DFT results

AlTa4C3 MAX phase, +1.2% biaxial strain in the (0001) plane by r²SCAN → (0001) out-of-plane strain -0.832 %
tetragonal TiBaO3, -3% uniaxial strain along [001], other dimensions held by vdW-DF-C09 (remark: doubtful) → energy relative to the unstrained structure 7.495 meV atom⁻¹, applied uniaxial stress (σ > 0 for tension) -7.393 GPa